| compound | space group | system | theory | remark | magnetic moment [Bohr magnetons per atom] |
|---|---|---|---|---|---|
| CrC | Fm-3m | -2% biaxial strain in the (001) plane | PBEsol | doubtful | 0.23 |
| intermetallic Co₂Mn₃ | C2/m | - | PBEsol+SOC | not the ground state | 0.00 |